Computed values

Calculations on the point defect Y_Mo in 2H-molybdenum diselenide (#194) with DD-RSH-CAM (remark: a charge may not be stable; this method missed its lab check) yield a lowest stable charge state of -3 e.
With r²SCAN, we obtain for an O atom (neighbours Ga at 1.81 Å (which has 4 O), Zn at 2.04 Å (4 O), Zn at 2.14 Å (4 O), In at 2.15 Å (6 O); 2.49 Å from the defect) at interstitial H (charge -1; as H on metal; nearest metals Zn at 1.7 Å, Zn at 1.7 Å, Ga at 2.5 Å, Zn at 3.0 Å and Ga at 3.2 Å) in amorphous oxide with a metal composition of In:Ga:Zn = 1:1:2 (remark: not checked against measurements; a learned potential made the glass; usually not the lowest form at this charge; without the cell's charged background, about 0.2 eV higher per unit of positive charge; with the core hole its sign may differ) an O 1s binding energy shift in the initial-state approximation, relative to the O mean in the pristine film of -0.16 eV and an initial-state ΔBE(O 1s) vs. the same atom without the defect of -0.54 eV.
With r²SCAN, we obtain for an O atom (bonded to 1 In and 2 Ga; 3.79 Å from the defect) at interstitial H (charge -1; as H on metal; nearest metals Zn at 1.7 Å, In at 2.2 Å, In at 2.2 Å, Ga at 2.9 Å and In at 3.3 Å) in low-density a-InGaZnO4 (ρ = 4.75 g/cm³) (remark: such values missed their lab check; a learned potential made the glass; usually not the lowest form at this charge; includes a lasting rearrangement of the glass) a nuclear quadrupole coupling constant C_Q of ¹⁷O of 5.96 MHz and an EFG asymmetry parameter η of 0.30.
With r²SCAN-D4//ωB97X-D3(BJ), we obtain for the gas-phase electron-impact dissociative ionization SiCl(OH)2 + e⁻ → Cl⁺ + Si(OH)2 + 2e⁻ (remark: not checked against measurements) a thermodynamic threshold (T = 0 K) of 16.08 eV.
Calculations on the step in which adsorbed CHC(CF3)O and adsorbed O react to give adsorbed CC(CF3)O and adsorbed OH on Ru(0001) with RPBE//rev-vdW-DF2 (remark: not checked against measurements) yield a reaction energy for separately adsorbed reactants and products of 0.54 eV.
With HSE, we obtain for O on N's site in a stack of amorphous HfO2 and amorphous SiO2 between TiN(001) electrodes with 1.7 more O per nm² (in the electrode's outer plane at interface 1 (with the amorphous HfO2), at a site bonded to 5 Ti, 8.6×10¹³ per cm²) (remark: one site in one model) a Q_Bader(O) of -1.42 e.
With ωB97X-D3(BJ), we obtain for gaseous SiMe(OEt)2⁺ (singlet, cation of: diethoxo(methyl)silicon) a distance between the central Si atom and a coordinating C atom of 1.814 Å, a distance between the central Si atom and a coordinating O atom of 1.567 Å, a minimum C-Si-O angle of 118 °, a widest angle at silicon between Si–C and Si–O bonds of 119 ° and an oxygen–silicon–oxygen angle of 124 °.
With ωB97X-D3(BJ), we obtain for the reactant adduct in the vapor-phase protolysis step SiHCl3 + N2H4 → SiHCl2NHNH2 + HCl (calculated as a singlet) a H–Cl distance (bond formed in the reaction) of 2.56 Å and a MBO(H–Cl) for the bond formed during the reaction of 0.04.
With RPBE at r²SCAN's lattice, we obtain for O_C–S_C in 4H-silicon carbide (#186) (4H polytype, charge +1, C1 symmetry, atom: the defect's O, with 3 Si as neighbours) (remark: may depend on the cell's size and k-points) an Einstein frequency along the stiffest axis (all other atoms fixed) of 520 1/cm.
With GGA-PBEsol, we obtain for Re on Ge's site in diamond-cubic Ge (Fd-3m) (charge -1) a radial distance R of the 4 nearest Ge atoms from Re of 2.38 Å.
Calculations on an O atom (bonded to 3 Ga; 2.45 Å from the defect) at an O vacancy holding one H (charge +1; as H on metal; the missing O was bonded to 3 Ga; nearest metals Ga at 1.7 Å, Ga at 1.8 Å, Ga at 2.4 Å, Ga at 3.0 Å and Ga at 3.1 Å) in amorphous Ga2O3 with LAK on r²SCAN geometries (remark: such values missed their lab check; a learned potential made the glass; includes a lasting rearrangement of the glass) yield a nuclear quadrupole coupling constant C_Q of ¹⁷O of 6.19 MHz.
Calculations on the gas-phase reaction GeH3(vinyl) → GeH4 + C2H2 with ωB97M-V//PBE0-D3(BJ) (remark: not checked against measurements) yield a one-step enthalpic barrier at 298 K of 379.0 kJ/mol, a one-step Gibbs energy of the transition state relative to the reactants at 298 K and 1 bar of 376 kJ/mol, a one-step Gibbs energy of the transition state relative to the reactants at 500 K and 1 bar of 373 kJ/mol and a one-step Gibbs energy of the transition state relative to the reactants at 700 K and 1 bar of 371 kJ/mol.
Calculations on a rutile TiO2 supercell (8 formula units) containing 1 oxygen vacancy and 2 Y substituting for Ti (IrO2-clamped (110) epitaxial film, most stable arrangement identified, space group Cm) with HSE06 on r²SCAN+rVV10 geometries (remark: not checked against measurements; the rutile cell is partly reconstructed; for one orientation of the dopants) yield a theoretical VBM–CBM gap of 4.32 eV.
Calculations on Tc on Hf's site in monoclinic HfO2 (P21/c) (in its lowest form at each charge) with DD-r²SCAN (remark: the supercell may bias an open shell's anisotropy; not checked against measurements) yield a strain derivative of the formation energy in charge state 0 under tensile biaxial strain in the (001) plane of 83 meV/% and a strain coefficient of the formation energy for uniaxial stress along [100], tension positive, charge state q = 0 of -3 meV/%.
With RPBE-D3//r²SCAN+rVV10, we obtain for H2O2 adsorbed on hydroxylated α-Al2O3(0001) with 15.3 × 10¹⁴ bridging OH per cm² (not dissociated, surface concentration 0.73E14 cm-2) (remark: not checked against measurements) a ΔE_ads (negative means binding) of -0.71 eV.
Calculations on the gas-phase dissociation MoCl3(NEt2) → MoCl3 + NEt2 with ωB97M-V//ωB97X-D3(BJ) (remark: not checked against measurements) yield a D_0 of 2.82 eV.
Calculations on the reaction Hf(NMe2)4 → C8H23HfN4* + H* (by C-H scission; Hf(NMe2)4 = tetrakis(dimethylamido)hafnium) at a full inhibitor layer of acetic acid (bound by AcOH → C2H3O2* + ½ H2; 6.7 per nm²), less one molecule per cell, on clean Cu(111) (1.48 nm² periodic slab, gas held at 10 Pa) with transition-state theory on rev-vdW-DF2//r²SCAN+rVV10 (remark: not checked against measurements; a product has no bond to the surface, and might desorb; with estimated vibrations) yield a log10 of the back-reaction rate constant in s⁻¹ at 250 °C of 11.1.
With CCSD(T)//ωB97X-D3(BJ), we obtain for GeH4 + SiH3N(CH3)2 → GeH3N(CH3)2 + SiH4 (gas-phase ligand exchange) (remark: not checked against measurements; its basis overbinds saddles with such heavy atoms, so the barrier is probably too low) a 298 K activation enthalpy for the singlet channel measured from the separated-reactant asymptote of 137.8 kJ/mol.
With ωB97M-V//ωB97X-D3(BJ), we obtain for gaseous Au(CNMe) (name: (methyl isocyanide)gold) an Au 6s character of the excess-electron orbital in the fragmented anion of 98 % and an RMS radius of the excess-electron orbital in the fragmented anion of 1.9 Å.
Calculations on the oxygen–antimony neutral-atom pair in isolation (lowest-energy state found, with respect to the isolated atoms) with scalar-relativistic ωB97M-V (remark: not checked against measurements) yield a potential energy of interaction with the atoms 1.1 Å apart of 39.76 eV, a potential energy of interaction with the atoms 1.2 Å apart of 21.49 eV, a potential energy of interaction with the atoms 1.3 Å apart of 10.10 eV, a potential energy of interaction with the atoms 1.4 Å apart of 3.238 eV, a potential energy of interaction with the atoms 1.5 Å apart of -0.720 eV and a potential energy of interaction with the atoms 1.6 Å apart of -2.836 eV.
With transition-state theory on r²SCAN+rVV10, we obtain for the reaction Si-C + H2O → Si-OH + H-C of one molecule with one Si-C bond in H-containing amorphous SiBCN (8 at.% H, simulated as Si28B24N54C8H10) (scission of one 1.93 Å bond chosen for its low-lying transition state, with 3 N and 1 C around the attacked silicon and 2 B and 2 Si around the leaving carbon, whose other bonds lie 95°, 112° and 129° from it) (remark: not checked against measurements; the glass is a bond-switching model; other bonds change too; this glass's gap and easiest reactions may be those of defects; a higher saddle may lie on the way; no tunnelling or back reaction) a log10 rate coefficient (s⁻¹, molecule already at the bond, 400 °C) of 9.7, a base-10 logarithm of the per-bond reaction rate in s⁻¹ under equilibrium with the gas phase (p = 1 bar, T = 400 °C) of 6.0, a log10 rate coefficient (s⁻¹, molecule already at the bond, 900 °C) of 10.9 and a base-10 logarithm of the per-bond reaction rate in s⁻¹ under equilibrium with the gas phase (p = 1 bar, T = 900 °C) of 5.2.
Calculations on dissociative electron attachment to gas-phase NbOCl yielding Cl⁻ and NbO with PBE0-D3(BJ)//ωB97X-D3(BJ) (remark: not checked against measurements) yield a thermodynamic threshold (T = 0 K) of 0.89 eV.
With HSE, we obtain for C_Si–N_O in α-quartz silica (#154) (charge 0, spin 1/2, about C1 symmetry, nucleus: O with 1 C at 1.39 Å and 1 Si at 1.64 Å, 2.26 Å from the atom with the most spin) a Fermi contact hyperfine coupling a_iso of ¹⁷O of -31.0 MHz, a uniaxial hyperfine constant b of the oxygen-17 nucleus (A∥ = a + 2b) of -9.83 MHz, an eQV_zz/h at the ¹⁷O nucleus of -10.3 MHz, an EFG asymmetry parameter η of 0.17, a site spin magnetisation (Voronoi-cell integration) of 0.052 electrons and an atomic s spin population ρs (PAW sphere) of 0.004 electrons.
With LDA, we obtain for magnesium-doped ZrO2, monoclinic P21/c polymorph, 3.12% cation-site substitution, 1.56% of O sites vacant as compensation (film constrained in plane to the (111) net of the polar phase, biaxially strained by +3%, own lowest-energy orientation, alloy modeled by one Zr31MgO63 SQS) (remark: not checked against measurements) an average clamped static dielectric constant of 20.6, a static permittivity normal to the film at fixed strain, with its long axis at about 55° to the film's normal, its twofold axis at about 55° to the film's normal and the normal within its obtuse angle of 20.4, a mean electronic dielectric constant of 5.34, a lowest principal clamped static permittivity ε^S of 17.3, an intermediate principal static κ at fixed strain of 21.5 and a largest principal static εr at constant strain of 22.9.
With rev-vdW-DF2//r²SCAN+rVV10, we obtain for the reaction [C4H12NSi]* + Ru(tmm)(CO)3 → [C4H12NSi]Ru(tmm)(CO)2* + CO (Ru(tmm)(CO)3 = tricarbonyl(trimethylenemethane)ruthenium) at a full inhibitor layer of bis(dimethylamino)dimethylsilane (bound by SiMe2(NMe2)2 + H* → SiC4H12N* + C2H7N; 2.0 per nm²) on amorphous TiO2 surface with an OH density of 4.1 nm⁻² (A = 1.46 nm² per cell) (remark: not checked against measurements; one patch of a glass that a learned potential made) an energy change of reaction from isolated reactants to adsorbed products of 0.61 eV and a reaction energy including product desorption, relative to the separated reactants of 0.76 eV.
Calculations on a ferroelectric Pca2_1 Hf0.5Zr0.5O2(001) film sandwiched between Mo(110) electrodes under short-circuit conditions (8 cation planes thick, ordered alloy, bcc Mo strained to fit the film, abrupt single-domain model, polarization counted from cubic fluorite, with 1/2 O removed for each outermost cation at its top interface, polarized away from the top interface, at the interface that the polarization points away from) with r²SCAN+rVV10 (remark: not checked against measurements) yield an areal density of contacts between oxygen in the film and molybdenum in the electrode of 11.4 per nm², a minimum O(film)–Mo(electrode) interatomic distance d_min of 2.09 Å, an average O(film)–Mo(electrode) contact distance of 2.18 Å, an areal density of contacts between hafnium in the film and molybdenum in the electrode of 13.9 per nm², a minimum Hf(film)–Mo(electrode) interatomic distance d_min of 2.78 Å and an average Hf(film)–Mo(electrode) contact distance of 3.36 Å.
Calculations on *SiHCl3 → *SiHCl2 + *Cl on CoSi2(111) (Si-terminated) with RPBE//rev-vdW-DF2 (remark: the reactant is unbound in this method, so this means little) yield an activation energy (Ea) relative to the adsorbed reactant state of 1.32 eV.
With scalar-relativistic LDA, we obtain for the beryllium–germanium neutral-atom pair in isolation (lowest-energy state found, with respect to the isolated atoms) (remark: not checked against measurements) a potential energy of interaction with the atoms 0.8 Å apart of 60.02 eV, a potential energy of interaction with the atoms 0.9 Å apart of 38.77 eV, a potential energy of interaction with the atoms 1 Å apart of 25.80 eV, a potential energy of interaction with the atoms 1.1 Å apart of 17.43 eV, a potential energy of interaction with the atoms 1.2 Å apart of 11.80 eV and a potential energy of interaction with the atoms 1.3 Å apart of 7.541 eV.
Calculations on bis(ethylcyclopentadienyl)ruthenium adsorbed on clean Mo(110) (A = 1.12 nm² per cell) with rev-vdW-DF2//r²SCAN+rVV10 (remark: this method missed its lab check on desorption; the adsorbed molecule has a nearly broken bond) yield an adsorption energy for molecular (undissociated) adsorption, negative if favorable of -3.02 eV.
Calculations on C on N's site next to interstitial H in BN (F-43m) (charge 0) with r²SCAN (remark: such values missed their lab check, which had only other elements) yield an initial-state EB(defective) − EB(pristine) for B 1s, averaged over 2 atoms 1.5 Å from the defect center of 0.07 eV, an initial-state shift in B 1s core-electron binding energy (ΔCEBE) from its perfect-crystal value, for a single atom 1.9 Å from the defect center of -0.85 eV, an initial-state shift in B 1s core-electron binding energy (ΔCEBE) from its perfect-crystal value, for a single atom 2.0 Å from the defect center of -0.70 eV, an initial-state shift in B 1s core-electron binding energy (ΔCEBE) from its perfect-crystal value, for a single atom 2.5 Å from the defect center of 0.22 eV and an initial-state shift in B 1s core-electron binding energy (ΔCEBE) from its perfect-crystal value, for a single atom 2.6 Å from the defect center of 0.20 eV.
Calculations on an In atom (bonded to 4 O; to 5 O without the defect; 2.74 Å from the defect) at an O vacancy holding two H (charge +2; as one H on metal and a hydroxyl; the missing O was bonded to 2 In, 1 Ga and 1 Zn; nearest metals Ga at 1.9 Å, Zn at 2.4 Å, In at 2.7 Å, In at 3.0 Å and In at 3.7 Å) in amorphous In-Ga-Zn oxide (In:Ga:Zn = 3:2:1) with r²SCAN (remark: such values missed their lab check, which had only other elements; a learned potential made the glass) yield a nuclear quadrupole interaction constant C_Q(¹¹⁵In) of -405 MHz and an EFG asymmetry parameter η of 0.36.
With GGA-PBEsol, we obtain for indium phosphide (#216) (stretched along [100] with all other stress components relaxed to a constant 8 GPa hydrostatic pressure, stress and strain in excess of their hydrostatic values) (remark: not checked against measurements; in r2SCAN an instability sets in before the peak) a theoretical tensile strength, taken at the first true-stress peak of 20.3 GPa and an ε_eng at peak tensile stress of 28.7 %.